Ag2TiCl6 (R-3) was studied in PET-MAD-S 1.6+D3(BJ) (machine-learned potential), where its lowest zone-centre optic mode frequency (negative when imaginary) equals 44.41 1/cm.
CdZr$_{3}$N (#63) was studied in MACE-MPA-0 (machine-learned potential), where its lowest zone-centre optic mode frequency (negative when imaginary) equals 74.72 1/cm.
PdNi2Si6 (I4/mmm) was studied in MACE-MPA-0 (machine-learned potential), where its lowest zone-centre optic mode frequency (negative when imaginary) equals 30.38 1/cm.
Within MACE-MPA-0 (machine-learned potential), ZrTi5S8 (Cmmm) is found to have a lowest zone-centre optic mode frequency (negative when imaginary) of -60.95 1/cm.
Within PET-OMat-S (machine-learned potential), RuNiAl (#156) is found to have a lowest zone-centre optic mode frequency (negative when imaginary) of 70.02 1/cm.
Within SevenNet-0 (machine-learned potential), NaTiHfTe$_{4}$ (#8) is found to have a lowest zone-centre optic mode frequency (negative when imaginary) of 26.89 1/cm.
Mn$_{2}$AlAu (#123) was studied in PET-OMat-S (machine-learned potential), where its lowest zone-centre optic mode frequency (negative when imaginary) equals 132.1 1/cm.
PuSb (P4/mmm) was studied in PET-OMat-S (machine-learned potential), where its lowest zone-centre optic mode frequency (negative when imaginary) equals 90.60 1/cm.